Computed values

## the gas-phase protolysis RuCl2(CO)3 + N2H4 → Ru(NH2NH)Cl(CO)3 + HCl
CCSD(T)//ωB97X-D3(BJ) results
remark: the same calculation in ωB97M-V missed its lab check on transition metals' reaction enthalpies
ΔH of reaction at 298 K: -61.7 kJ mol⁻¹